A neutral gold vacancy in rhombohedral NiAu3As8 [R-3, rhombohedral] (24-atom supercell) was studied in r²SCAN+SOC, where its electronic density of states near the Fermi level (within about 0.4 eV) equals 0.378 states/eV per atom.
Pt2Ni3Cu [P4/mmm] was studied in PBEsol, where its electronic density of states near the Fermi level (within about 0.4 eV) equals 1.428 states/eV per atom, its near-EF spin polarization equals -32.02 %, its Hill shear modulus equals 94.33 GPa, its Young's modulus (Voigt–Reuss–Hill average) equals 248.9 GPa, its elastic constant C11 equals 375.1 GPa and its elastic constant C12 equals 148.0 GPa.